{"formula": "YPSe3S", "sg": "P-1", "case": "holes", "xc": "r²SCAN + spin-orbit coupling", "Seebeck coefficient at 900 K (doping 1e+18 per cm³) [μV/K]": 758, "Seebeck coefficient at 900 K (doping 1e+19 per cm³) [μV/K]": 560, "Seebeck coefficient at 900 K (doping 1e+20 per cm³) [μV/K]": 363, "Seebeck coefficient at 900 K (doping 1e+21 per cm³) [μV/K]": 176}
{"formula": "chalcopyrite GeN2Zn", "case": "conduction electrons", "xc": "HSE06 + spin-orbit coupling", "Seebeck coefficient at 900 K (doping 1e+18 per cm³) [μV/K]": -440, "Seebeck coefficient at 900 K (doping 1e+19 per cm³) [μV/K]": -247, "Seebeck coefficient at 900 K (doping 1e+20 per cm³) [μV/K]": -92}
{"formula": "CuPrSn", "sg": "P63/mmc", "case": "p-type conduction", "xc": "HSE06", "Seebeck coefficient at 900 K (doping 1e+18 per cm³) [μV/K]": -21, "Seebeck coefficient at 900 K (doping 1e+19 per cm³) [μV/K]": -21, "Seebeck coefficient at 900 K (doping 1e+20 per cm³) [μV/K]": -21, "Seebeck coefficient at 900 K (doping 1e+21 per cm³) [μV/K]": -13}
{"formula": "Cd2ClP3", "sg": "C2/c", "case": "conduction electrons", "xc": "r²SCAN + spin-orbit coupling", "Seebeck coefficient at 900 K (doping 1e+18 per cm³) [μV/K]": -580, "Seebeck coefficient at 900 K (doping 1e+19 per cm³) [μV/K]": -383, "Seebeck coefficient at 900 K (doping 1e+20 per cm³) [μV/K]": -196, "Seebeck coefficient at 900 K (doping 1e+21 per cm³) [μV/K]": -56}
{"formula": "Sr3SnSe4", "sg": "P4/mmm", "case": "electrons", "xc": "r²SCAN + spin-orbit coupling", "remark": "The undoped crystal's own electrons and holes change the coefficient by 10 μV/K or more up to 10¹⁸ per cm³ at 900 K, and the second set's often at heavier doping and lower temperature too. Those values hang on the gap, and on giving electrons and holes the same relaxation time. r2SCAN usually makes a gap too narrow. HSE06 gives these bands a gap of 0.96 eV", "Seebeck coefficient at 900 K (doping 1e+18 per cm³) [μV/K]": -344, "Seebeck coefficient at 900 K (doping 1e+19 per cm³) [μV/K]": -335, "Seebeck coefficient at 900 K (doping 1e+20 per cm³) [μV/K]": -155}
{"formula": "Al3Na7O8", "sg": "P-1", "case": "conduction electrons", "xc": "HSE06 + spin-orbit coupling", "Seebeck coefficient at 900 K (doping 1e+18 per cm³) [μV/K]": -531, "Seebeck coefficient at 900 K (doping 1e+19 per cm³) [μV/K]": -334, "Seebeck coefficient at 900 K (doping 1e+20 per cm³) [μV/K]": -153}
{"formula": "Na2Se2", "sg": "P63/mmc", "case": "electrons", "xc": "r²SCAN + spin-orbit coupling", "remark": "The undoped crystal's own electrons and holes change the coefficient by 10 μV/K or more up to 10¹⁸ per cm³ at 900 K, and the second set's often at heavier doping and lower temperature too. Those values hang on the gap, and on giving electrons and holes the same relaxation time. r2SCAN usually makes a gap too narrow. HSE06 gives these bands a gap of 1.27 eV", "Seebeck coefficient at 900 K (doping 1e+18 per cm³) [μV/K]": -356, "Seebeck coefficient at 900 K (doping 1e+19 per cm³) [μV/K]": -330, "Seebeck coefficient at 900 K (doping 1e+20 per cm³) [μV/K]": -167}
{"formula": "Ag2HgSe2SnTe2", "sg": "Fmm2", "case": "conduction electrons", "xc": "r²SCAN + spin-orbit coupling", "remark": "The undoped crystal's own electrons and holes change the coefficient by 10 μV/K or more up to 10¹⁹ per cm³ at 300 K, up to 10¹⁹ at 600 K and up to 10²⁰ at 900 K, and the second set's often at heavier doping and lower temperature too. Those values hang on the overlap, and on giving electrons and holes the same relaxation time. r2SCAN can close a real gap. HSE06 gives these bands a gap of 0.12 eV", "Seebeck coefficient at 900 K (doping 1e+18 per cm³) [μV/K]": -40, "Seebeck coefficient at 900 K (doping 1e+19 per cm³) [μV/K]": -54, "Seebeck coefficient at 900 K (doping 1e+20 per cm³) [μV/K]": -110}
{"formula": "Ga3Ru", "sg": "P42/mnm", "case": "p-type conduction", "xc": "HSE06 + spin-orbit coupling", "Seebeck coefficient at 900 K (doping 1e+18 per cm³) [μV/K]": 420, "Seebeck coefficient at 900 K (doping 1e+19 per cm³) [μV/K]": 440, "Seebeck coefficient at 900 K (doping 1e+20 per cm³) [μV/K]": 258, "Seebeck coefficient at 900 K (doping 1e+21 per cm³) [μV/K]": 121}
{"formula": "AgPSe3F6", "sg": "C2/m", "case": "holes", "xc": "r²SCAN + spin-orbit coupling", "Seebeck coefficient at 900 K (doping 1e+18 per cm³) [μV/K]": 797, "Seebeck coefficient at 900 K (doping 1e+19 per cm³) [μV/K]": 599, "Seebeck coefficient at 900 K (doping 1e+20 per cm³) [μV/K]": 401, "Seebeck coefficient at 900 K (doping 1e+21 per cm³) [μV/K]": 206}
{"formula": "AgCoS2", "sg": "R-3m", "case": "p-type conduction", "xc": "r²SCAN + spin-orbit coupling", "remark": "The undoped crystal's own electrons and holes change the coefficient by 10 μV/K or more up to 10¹⁹ per cm³ at 600 K and up to 10²⁰ at 900 K, and the second set's often at heavier doping and lower temperature too. Those values, of which some even have their sign reversed, hang on the gap, and on giving electrons and holes the same relaxation time. r2SCAN usually makes a gap too narrow. HSE06 gives these bands a gap of 1.23 eV", "Seebeck coefficient at 900 K (doping 1e+18 per cm³) [μV/K]": -298, "Seebeck coefficient at 900 K (doping 1e+19 per cm³) [μV/K]": -154, "Seebeck coefficient at 900 K (doping 1e+20 per cm³) [μV/K]": 332, "Seebeck coefficient at 900 K (doping 1e+21 per cm³) [μV/K]": 191}
{"formula": "N3Sc2Y", "sg": "P-3m1", "case": "p-type conduction", "xc": "r²SCAN + spin-orbit coupling", "remark": "The undoped crystal's own electrons and holes change the coefficient by 10 μV/K or more up to 10¹⁹ per cm³ at 600 K and up to 10²⁰ at 900 K, and the second set's often at heavier doping and lower temperature too. Those values, of which some even have their sign reversed, hang on the gap, and on giving electrons and holes the same relaxation time. r2SCAN usually makes a gap too narrow. HSE06 gives these bands a gap of 0.91 eV", "Seebeck coefficient at 900 K (doping 1e+18 per cm³) [μV/K]": -94, "Seebeck coefficient at 900 K (doping 1e+19 per cm³) [μV/K]": 54, "Seebeck coefficient at 900 K (doping 1e+20 per cm³) [μV/K]": 250, "Seebeck coefficient at 900 K (doping 1e+21 per cm³) [μV/K]": 107}
{"formula": "BRbS2", "sg": "R-3c", "case": "conduction electrons", "xc": "HSE06 + spin-orbit coupling", "Seebeck coefficient at 900 K (doping 1e+18 per cm³) [μV/K]": -772, "Seebeck coefficient at 900 K (doping 1e+19 per cm³) [μV/K]": -574, "Seebeck coefficient at 900 K (doping 1e+20 per cm³) [μV/K]": -375, "Seebeck coefficient at 900 K (doping 1e+21 per cm³) [μV/K]": -173}
{"formula": "TaRuAs", "sg": "F-43m", "case": "electrons", "xc": "HSE06 + spin-orbit coupling", "Seebeck coefficient at 900 K (doping 1e+18 per cm³) [μV/K]": -640, "Seebeck coefficient at 900 K (doping 1e+19 per cm³) [μV/K]": -445, "Seebeck coefficient at 900 K (doping 1e+20 per cm³) [μV/K]": -258, "Seebeck coefficient at 900 K (doping 1e+21 per cm³) [μV/K]": -128}
{"formula": "AgCdCuGeSe4", "sg": "I-4", "case": "p-type conduction", "xc": "HSE06 + spin-orbit coupling", "Seebeck coefficient at 900 K (doping 1e+18 per cm³) [μV/K]": 442, "Seebeck coefficient at 900 K (doping 1e+19 per cm³) [μV/K]": 490, "Seebeck coefficient at 900 K (doping 1e+20 per cm³) [μV/K]": 302, "Seebeck coefficient at 900 K (doping 1e+21 per cm³) [μV/K]": 145}
{"formula": "CuOScSe", "sg": "P4/nmm", "case": "p-type conduction", "xc": "r²SCAN + spin-orbit coupling", "Seebeck coefficient at 900 K (doping 1e+18 per cm³) [μV/K]": 752, "Seebeck coefficient at 900 K (doping 1e+19 per cm³) [μV/K]": 562, "Seebeck coefficient at 900 K (doping 1e+20 per cm³) [μV/K]": 365, "Seebeck coefficient at 900 K (doping 1e+21 per cm³) [μV/K]": 174}
{"formula": "Mg3O6W", "sg": "P21/c", "case": "p-type conduction", "xc": "HSE06 + spin-orbit coupling", "Seebeck coefficient at 900 K (doping 1e+18 per cm³) [μV/K]": 844, "Seebeck coefficient at 900 K (doping 1e+19 per cm³) [μV/K]": 646, "Seebeck coefficient at 900 K (doping 1e+20 per cm³) [μV/K]": 448, "Seebeck coefficient at 900 K (doping 1e+21 per cm³) [μV/K]": 253}
{"formula": "Ca6Ge2O", "sg": "Fm-3m", "case": "electrons", "xc": "HSE06 + spin-orbit coupling", "Seebeck coefficient at 900 K (doping 1e+18 per cm³) [μV/K]": -398, "Seebeck coefficient at 900 K (doping 1e+19 per cm³) [μV/K]": -332, "Seebeck coefficient at 900 K (doping 1e+20 per cm³) [μV/K]": -163, "Seebeck coefficient at 900 K (doping 1e+21 per cm³) [μV/K]": -102}
{"formula": "Zn3In2Te6", "sg": "R3", "case": "holes", "xc": "HSE06 + spin-orbit coupling", "Seebeck coefficient at 900 K (doping 1e+18 per cm³) [μV/K]": 618, "Seebeck coefficient at 900 K (doping 1e+19 per cm³) [μV/K]": 421, "Seebeck coefficient at 900 K (doping 1e+20 per cm³) [μV/K]": 229, "Seebeck coefficient at 900 K (doping 1e+21 per cm³) [μV/K]": 77}
{"formula": "beta-quartz BeF2", "case": "conduction electrons", "xc": "r²SCAN + spin-orbit coupling", "Seebeck coefficient at 900 K (doping 1e+18 per cm³) [μV/K]": -584, "Seebeck coefficient at 900 K (doping 1e+19 per cm³) [μV/K]": -387, "Seebeck coefficient at 900 K (doping 1e+20 per cm³) [μV/K]": -198}
{"formula": "Al(SO4)(OH)", "sg": "C2/c", "case": "holes", "xc": "r²SCAN + spin-orbit coupling", "Seebeck coefficient at 900 K (doping 1e+18 per cm³) [μV/K]": 816, "Seebeck coefficient at 900 K (doping 1e+19 per cm³) [μV/K]": 617, "Seebeck coefficient at 900 K (doping 1e+20 per cm³) [μV/K]": 419, "Seebeck coefficient at 900 K (doping 1e+21 per cm³) [μV/K]": 221}
{"formula": "Au3O6Sc", "sg": "P-1", "case": "conduction electrons", "xc": "r²SCAN + spin-orbit coupling", "remark": "The undoped crystal's own electrons and holes change the coefficient by 10 μV/K or more up to 10¹⁸ per cm³ at 900 K, and the second set's often at heavier doping and lower temperature too. Those values hang on the gap, and on giving electrons and holes the same relaxation time. r2SCAN usually makes a gap too narrow. HSE06 gives these bands a gap of 2.52 eV", "Seebeck coefficient at 900 K (doping 1e+18 per cm³) [μV/K]": -692, "Seebeck coefficient at 900 K (doping 1e+19 per cm³) [μV/K]": -610, "Seebeck coefficient at 900 K (doping 1e+20 per cm³) [μV/K]": -414, "Seebeck coefficient at 900 K (doping 1e+21 per cm³) [μV/K]": -215}
{"formula": "Ga2SSe2", "sg": "Cc", "case": "conduction electrons", "xc": "r²SCAN + spin-orbit coupling", "Seebeck coefficient at 900 K (doping 1e+18 per cm³) [μV/K]": -464, "Seebeck coefficient at 900 K (doping 1e+19 per cm³) [μV/K]": -272, "Seebeck coefficient at 900 K (doping 1e+20 per cm³) [μV/K]": -132}
{"formula": "O7PbZr3", "sg": "P21/m", "case": "conduction electrons", "xc": "r²SCAN + spin-orbit coupling", "Seebeck coefficient at 900 K (doping 1e+18 per cm³) [μV/K]": -664, "Seebeck coefficient at 900 K (doping 1e+19 per cm³) [μV/K]": -466, "Seebeck coefficient at 900 K (doping 1e+20 per cm³) [μV/K]": -270, "Seebeck coefficient at 900 K (doping 1e+21 per cm³) [μV/K]": -84}